rhombohedral LiC6 [R-3m, #166] by phonons alone in r2SCAN, at 300 K => r2SCAN electron mean free path at 300 K 34.0 nm
trigonal Zr3C2N [P-3m1, #164] by phonons alone in r2SCAN, at 300 K => r2SCAN electron mean free path at 300 K 14.0 nm
SrCu9Au4 [I4/mcm] by phonons alone in r2SCAN, at 300 K => r2SCAN electron mean free path at 300 K 17.8 nm
trigonal Ir9Si5 [P-3m1, #164] by phonons alone in r2SCAN, at 300 K => r2SCAN electron mean free path at 300 K 6.8 nm
tetragonal YNi4As2 [P42/mnm, #136] by phonons alone in r2SCAN, at 300 K => r2SCAN electron mean free path at 300 K 4.7 nm
LiZn3 [P63/mmc] by phonons alone in r2SCAN, at 300 K => r2SCAN electron mean free path at 300 K 16.0 nm
Ti6C5 [C2/m] by phonons alone in r2SCAN, at 300 K => r2SCAN electron mean free path at 300 K 12.2 nm
hexagonal KBaAu4 [P6/mmm, #191] by phonons alone in r2SCAN, at 300 K => r2SCAN electron mean free path at 300 K 13.7 nm
HfNb5Mo6 [P-3m1] by phonons alone in r2SCAN, at 300 K => r2SCAN electron mean free path at 300 K 9.5 nm
hexagonal ErHgTl [P63mc, #186] by phonons alone in r2SCAN, at 300 K => r2SCAN electron mean free path at 300 K 15.7 nm
orthorhombic TiV2B6 [Cmmm, #65] by phonons alone in r2SCAN, at 300 K => r2SCAN electron mean free path at 300 K 8.5 nm
tetragonal LiZr3N4 [I4/mmm, #139] by phonons alone in r2SCAN, at 300 K => r2SCAN electron mean free path at 300 K 8.6 nm
orthorhombic SmNiZn2 [Cmcm, #63] by phonons alone in r2SCAN, at 300 K => r2SCAN electron mean free path at 300 K 5.4 nm
Li2Pd4As [P4/mmm] by phonons alone in r2SCAN, at 300 K => r2SCAN electron mean free path at 300 K 6.5 nm
tetragonal HfNb4C4N [I4/mmm, #139] by phonons alone in r2SCAN, at 300 K => r2SCAN electron mean free path at 300 K 2.3 nm
tetragonal LuHfZnGa3Al10 [P4mm, #99] by phonons alone in r2SCAN, at 300 K => r2SCAN electron mean free path at 300 K 12.2 nm
tetragonal Ni3PdZn4 [I4/mmm, #139] by phonons alone in r2SCAN, at 300 K => r2SCAN electron mean free path at 300 K 26.8 nm
rhombohedral Na5Ca2N [R-3m, #166] by phonons alone in r2SCAN, at 300 K => r2SCAN electron mean free path at 300 K 34.1 nm
MgZr3N4 [P63/mmc] by phonons alone in r2SCAN, at 300 K => r2SCAN electron mean free path at 300 K 10.5 nm
tetragonal Cu3SiS4 [I-42m, #121] by phonons alone in r2SCAN, at 300 K => r2SCAN electron mean free path at 300 K 3.9 nm
orthorhombic B4CN2 [Imma, #74] by phonons alone in r2SCAN, at 300 K => r2SCAN electron mean free path at 300 K 36.2 nm
Ni4Be4P [R3m] by phonons alone in r2SCAN, at 300 K => r2SCAN electron mean free path at 300 K 11.2 nm
orthorhombic LuNi2Cu2Al [Cmmm, #65] by phonons alone in r2SCAN, at 300 K => r2SCAN electron mean free path at 300 K 11.0 nm
hexagonal SmNiP [P63/mmc, #194] by phonons alone in r2SCAN, at 300 K => r2SCAN electron mean free path at 300 K 4.8 nm
hexagonal RbNb6S8 [P-6, #174] by phonons alone in r2SCAN, at 300 K => r2SCAN electron mean free path at 300 K 3.3 nm
trigonal ZrBeBC [P-3m1, #164] by phonons alone in r2SCAN, at 300 K => r2SCAN electron mean free path at 300 K 7.0 nm
cubic LiNiAl2 [Fm-3m, #225] by phonons alone in r2SCAN, at 300 K => r2SCAN electron mean free path at 300 K 21.9 nm
orthorhombic BeNbTe [Cmcm, #63] by phonons alone in r2SCAN, at 300 K => r2SCAN electron mean free path at 300 K 3.6 nm
hexagonal DyAlB4 [P6/mmm, #191] by phonons alone in r2SCAN, at 300 K => r2SCAN electron mean free path at 300 K 9.7 nm
Hf3BSe2 [P63/mmc] by phonons alone in r2SCAN, at 300 K => r2SCAN electron mean free path at 300 K 11.0 nm
In7SnO12 [R-3] by phonons alone in r2SCAN, at 300 K => r2SCAN electron mean free path at 300 K 42.6 nm
tetragonal Li2HfPt2Ag [P4/mmm, #123] by phonons alone in r2SCAN, at 300 K => r2SCAN electron mean free path at 300 K 18.4 nm